Calculated properties

gallium nitride (GaN), complex formed by lithium incorporated on the gallium sublattice and tin incorporated on the gallium sublattice (Li<sub>Ga</sub>–Sn<sub>Ga</sub>), charge 0, spin 1/2, about C1 symmetry, nucleus: Ga with 4 N at 1.94 to 1.95 Å, 3.51 Å from the atom with the most spin | HSE06 (remark: the isotropic part lacks core polarization) | principal ⁶⁹Ga hyperfine value (smallest in size) -9.36 MHz | principal ⁶⁹Ga hyperfine value (middle in size) -10.6 MHz | principal ⁶⁹Ga hyperfine value (largest in size) -10.9 MHz